DFT results

Interstitial N in HfZrO4 (Pc) (polar orthorhombic phase, Hf and Zr in alternate (001) planes, charge -2, spin 1/2, about C1 symmetry, nucleus: Zr with 7 O at 2.08 to 2.49 Å and 1 N at 2.27 Å, 2.27 Å from the atom with the most spin) was studied in HSE06 (remark: this charge is never the stable one; the isotropic part is numerically unsure by about 3 MHz; the isotropic part lacks core polarization), where its ⁹¹Zr principal hyperfine coupling constant of smallest magnitude equals 6.39 MHz, its intermediate-magnitude principal value of the ⁹¹Zr hyperfine tensor equals 11.5 MHz and its ⁹¹Zr principal hyperfine coupling constant of largest magnitude equals 12.2 MHz.
Within HSE06, interstitial H next to interstitial O in monoclinic ZrO2 (P21/c) (charge 0, spin 1/2, about C1 symmetry, nucleus: Zr with 7 O at 2.04 to 2.30 Å, 2.22 Å from the atom with the most spin) (remark: this charge is never the stable one; the isotropic part is numerically unsure by about 3 MHz; the isotropic part lacks core polarization) is found to have a ⁹¹Zr principal hyperfine coupling constant of smallest magnitude of 7.03 MHz, an intermediate-magnitude principal value of the ⁹¹Zr hyperfine tensor of 7.51 MHz and a ⁹¹Zr principal hyperfine coupling constant of largest magnitude of 8.77 MHz.